crystal  theory  O adsorption energy at 1/4 ML [eV]  O adsorption energy from 1/4 to 1/2 ML [eV]  O adsorption energy from 1/2 to 1 ML [eV]  upright O vibration at 1/4 ML [cm⁻¹]
atomic oxygen on a +2.5% strained Pt(111) surface  r²SCAN (four layers)  -1.48  -1.03  0.0639  431